At the DFT-PBEsol level, a Rh_Zn center in chalcopyrite-type ZnSiP2 (substitution level 1/8) shows an energy of substitution of 0.77 eV.
According to DFT-PBEsol, a Si_P center (site 4 of 8) in TlP5 [Pmc2_1] (substitution level 1/20) (remark: doubtful) has a net magnetic moment of the simulation cell (spin only) of 0.333 μB and a largest single-site spin moment (m_max) of 0.076 μB.
According to DFT-PBEsol, a Va_Y (q = 0) center in Co2YSi2 [I4/mmm] (25-atom simulation cell, with respect to the elemental phases) has a defect formation enthalpy ΔHf of 4.81 eV.
At the DFT-PBEsol level, a Ta_Ti center in BiMoTi2 [P4/mmm] (substitution level 1/16) shows an energy of substitution of 0.80 eV.
At the DFT-PBEsol level, a Sn_Si center (site 1 of 3) in TiFe4Si3 [P4/mmm] (substitution level 1/12) shows an electronic DOS in a window of about ±0.4 eV centered on the Fermi energy of 0.431 states/eV per atom.
According to PET-MAD-S 1.6 (machine-learned potential), CuPdBaSb2 [P4/nmm] (remark: without LO-TO splitting) has a maximum zone-center phonon frequency (no LO-TO splitting) of 160 cm^-1.
At the DFT-HSE06 level, Sn2CuPd (11-20) [P-3m1] (4.1 Å slab) (remark: doubtful) shows an electron work function of 4.44 eV.
According to PET-MAD-S 1.6 (machine-learned potential), Pt2Mo (100) [Immm] (5.5 Å slab) has an E_surf of 2.49 J m⁻².
At the PET-OMat-S (machine-learned potential) level, Ga2MgGeN4 [I-42m] shows a single-crystal elastic constant C44 of 135.9 GPa, a VRH Poisson's ratio of 0.248, a speed of sound (longitudinal, polycrystalline) of 7.414 km/s, a S-wave velocity of the polycrystalline material of 4.292 km/s and an elastic-constant Debye temperature TD of 621.2 K.
At the SevenNet-0 (machine-learned potential) level, the (001) surface of Y2SiS [I41/amd] (11.3 Å film) shows an E_surf of 0.71 J m⁻².
At the DFT-r2SCAN level, AlPt5 (010) [Cmmm] (5.8 Å slab) shows an E_surf of 1.81 J m⁻².
According to MACE-MPA-0 (machine-learned potential), a neutral O interstitial in BaMg3La2 [P4/mmm] (24-atom cell, from the pure elements) has a defect formation enthalpy ΔHf of -4.88 eV.
According to HISS, a Va_Cl (q = 0) center (2-fold site) in OsCl4 [Cmmm] (30-atom simulation cell) has a calculated largest energy gap near the Fermi level of 1.832 eV, a calculated HOMO-LUMO gap of 1.832 eV, a net magnetic moment of the simulation cell (spin only) of 1 μB and a largest single-site spin moment (m_max) of 1.927 μB.
At the DFT-PBEsol level, YCo2Ir3 [Cmmm] (remark: doubtful: the cell and its end members may not have kept one structure) shows an alloy formation enthalpy from the P6/mmm parent compounds YCo5 and YIr5 of -44.26 meV per atom.
According to PET-OMAD-S (machine-learned potential), a Va_S (q = 0) center (site 6 of 7) in W2Ta2S7Te [P1] (24-atom simulation cell, with respect to the elemental phases) (remark: doubtful: it includes the strain energy of another functional's geometry) has a defect formation enthalpy ΔHf of 3.39 eV.
According to DFT-PBEsol, a Va_Al (q = 0) center (site 3 of 3) in Al3Ga3P4Sb2 [Cm] (36-atom simulation cell, with respect to the elemental phases) has a defect formation enthalpy ΔHf of 2.62 eV.